Compound; System; Functional; q_Bader(In) for one atom 3.0 Å from the defect center [e]; q_Bader(In) for one atom 3.2 Å from the defect center [e]; avg. Bader charge (2 In sites, 3.4 Å from defect center) [e]; q_Bader(O) for one atom 3.5 Å from the defect center [e]; avg. Bader charge (2 O sites, 3.6 Å from defect center) [e]; q_Bader(In) for one atom 3.6 Å from the defect center [e]
bixbyite In2O3; Ti incorporated on the In sublattice neighboring the O self-interstitial (Ti_In–O_i), defect charge +1, In site with CN = 6, host d(In–O) = 2.13–2.23 Å; r2SCAN; 1.94; 1.95; 1.94; -1.28; -1.27; 1.94